Task: estimate the DFT (LDA) result for InGa₄Te₇ (Pmn2₁, no. 31).
Answer: formation enthalpy -0.23 eV per atom

Q: What does r2SCAN+SOC give for Li₄UO₅(110) (I4/m, no. 87) (9.5 Å thick)?
A: The electron affinity (EA) is 3.24 eV.

Q: What does optPBE-vdW give for luzonite Cu₃AsS₄?
A: The mean density of states in a window of roughly ±0.4 eV centred on EF is 0.231 states/eV per atom.

Task: estimate the DFT-PBEsol result for HfTi₂C₃ (I4/mmm, no. 139).
Answer: elastic modulus C33 547.2 GPa, elastic modulus C44 166.1 GPa, Poisson's ratio (Hill) 0.209, polycrystalline longitudinal elastic wave velocity vl 7.908 km s⁻¹, S-wave velocity of the polycrystalline material 4.798 km s⁻¹ and Debye characteristic temperature from elastic data 715.3 K